* digallium tritelluride (I-42d, #122): r2SCAN+rVV10 formation enthalpy -0.37 eV atom⁻¹ [experimental value: Ga2Te3 (α, F-43m): formation enthalpy = -239 kJ/mol]
* Ta4BeSi3As4(10-1) surface (Pm, #6): r2SCAN meta-GGA specific surface energy 1.49 J m⁻²
* Ca4YO4N (I4/m, #87): r2SCAN meta-GGA ρ_calc 3.87 g/cm3, energy above the lowest-energy combination of other phases 45 meV per atom, cohesive energy 5.78 eV atom⁻¹
* half-Heusler ZrIrSb(110) surface: r2SCAN meta-GGA specific surface energy 1.76 J m⁻²
* barium orthotellurate (P2_1/c, #14): HSE06 hybrid DFT calculated Eg^dir 5.36 eV, calculated band gap with SOC 5.26 eV
* AgMo3O10 (P2/c, #13): r2SCAN+U shear elastic modulus 25 GPa, Young's modulus of elasticity 63 GPa
* Zn4Ta2O9 (P-3c1, #165): HSE06 hybrid DFT calculated E_gap 4.77 eV
* La4C9 (I-43d, #220): r2SCAN+rVV10 formation enthalpy -0.27 eV atom⁻¹